DFT results

c-BAs, interstitial chromium atom (Crᵢ), lowest-energy state along the hop path by HSE06 (remark: not checked against measurements) => triply degenerate eigenvalue of the elastic dipole tensor (q = +1, EF = Ev, > 0 for dilatation of the crystal) 13.8 eV
H elimination from adsorbed SiH₃CH₃ to adsorbed SiH₂CH₃ on Si-terminated PtSi(011) (lattice axes b < a < c) carrying 17.7 Pt/nm², A = 1.58 nm² by harmonic transition-state theory on r2SCAN+rVV10//rev-vdW-DF2 (remark: the same calculation in rev-vdW-DF2 missed its lab check on clean surfaces' barriers; an adsorbed state may be short-lived; it may split as it lands; no saddle was found on the path) => log10 kf(200 °C) in s⁻¹ 12.8, log10 kf(300 °C) in s⁻¹ 13.0, log10 kf(400 °C) in s⁻¹ 13.0
ordered Mg₀.₇₅Cd₀.₂₅Te in #215, interstitial silicon atom (Siᵢ), chemically ordered alloy, elemental reservoirs (Δμi = 0 for all species) by rev-vdW-DF2 with HSE06 band edges (remark: a lower state may be missing; not checked against measurements) => defect formation energy E^f for a mid-gap Fermi level 2.94 eV, q minimizing the formation energy E_f(q) at EF = Eg/2 above the VBM 2 e
clean (111) surface of iridium, band of the rock of CH3 bonded to N (the highest in wavenumber of 3 such; one mode per cell) at the reacting site before the step NMe2* + H* → HNMe2 (earlier: HNMe2 dissociates at a bond to H), simulation cell of 1.0 nm² by r2SCAN+rVV10 (remark: such values missed their lab check in r2SCAN+rVV10) => vibrational frequency in the harmonic approximation 1194 1/cm, harmonic wavenumber after deuteration (H → D) 1049 1/cm
surface-fluorinated α-Al₂O₃(0001), 10.2 F nm⁻², ligand transfer F* + SiCl(CH3)3 → Cl* + SiF(CH3)3, which hands Cl to a top Al atom (originally bonded to 2 O and 2 F), cell area 1.37 nm² by RPBE//r2SCAN+rVV10 (remark: not checked against measurements; the starting site has a lower form) => reactant adsorption energy before reaction (negative means binding) 0.17 eV, ΔE (separated reactants → separated products) -0.09 eV, ΔE from separated reactants to adsorbed products, prior to desorption 0.09 eV, E_des of the gaseous product -0.18 eV
RuSi in Pm-3m, Pd migration by the vacancy mechanism, on Ru's site, paired with a vacancy of Ru by RPBE on r2SCAN geometries (remark: not checked against measurements; may not be converged with the cell's size) => solute–vacancy binding enthalpy at 0 K (positive when the pair is bound) 0.33 eV
Si2Cl6 adsorbed on bare wurtzite ZnO(10-10), coverage 0.75 per nm², intact by rev-vdW-DF2//r2SCAN+rVV10 (remark: not checked against measurements; at best metastable, as a reacted form is lower in r2SCAN+rVV10) => adsorption energy (negative if bound) -1.89 eV
Pt in #225, arsenic replacing platinum at the intrinsic stacking fault on the (111) plane by PBEsol on r2SCAN geometries (remark: not checked against measurements; a lower structure may be missing) => E_seg at the site nearest the fault plane, negative for binding -0.159 eV
antipolar orthorhombic (Pbca) HfO2 with Y on 6.25% of the cation sites and V on 6.25% of the cation sites, stress-free, one quasi-random Hf28Y2V2O64 cell by LDA (remark: not checked against measurements) => shortest edge length of the pseudo-cubic unit cell 4.944 Å, intermediate pseudo-cubic cell parameter 5.001 Å, pseudocubic long-axis length 5.167 Å
MgSiO₃ in non-crystalline form, one Ne atom by rev-vdW-DF2 on r2SCAN+rVV10 geometries (remark: not checked against measurements; a learned potential made the glass; in some cells counted from a lower form of the glass) => E_sol (most stable site, vs. free gas, < 0 if bound, median of 5 cells) 0.07 eV
SrTiO₃ in non-crystalline form, reaction Ti-O + H2 → Ti-H + H-O of one molecule with one Ti-O bond, at a representative 1.99 Å Ti–O bond, attacked Ti coordinated by 5 O, leaving O by 2 Ti and 2 Sr at 86°, 97° and 101° to the bond by r2SCAN+rVV10 (remark: a learned potential made the glass) => zero-point correction ΔE_ZPE for the intact molecule adjacent to the bond before reaction (vs. isolated molecule and pristine glass) 0.19 eV
am-HfO₂ with a surface F concentration of 6.7 at./nm², intact adsorbed CO2, surface coverage 0.84 nm⁻² by r2SCAN on r2SCAN+rVV10 geometries (remark: one small patch, and a learned potential made the glass; the surface is metastable, as it has a lower form; a bond of the surface opens) => E_vac(with adsorbate) − E_vac(without adsorbate) -0.23 eV